Crystal, Space group, Functional, Result
hexagonal HfZrCSb, P6_3mc, DFT (PBEsol), lowest Γ-point phonon frequency excluding acoustic modes (imaginary reported as negative) 65.35 1/cm; phonon-limited basal-plane resistivity at 300 K 17.70 uOhm cm; c-axis ρe-ph at 300 K 30.69 uOhm cm; electron-phonon mass enhancement parameter λ 0.482; mean free path le of conduction electrons at 300 K 6.250 nm
tetragonal HfZr3Zn2, P4mm, r²SCAN+SOC, average DOS within approximately ±0.2 eV of the Fermi level 0.845 states/eV per atom
tetragonal CdIn2PbAs4, I-42m, HSE06 hybrid DFT, theoretical electronic band gap 0.00 eV
tetragonal Ir2Ni2GeSi, P4mm, optB88-vdW, average DOS within approximately ±0.2 eV of the Fermi level 0.855 states/eV per atom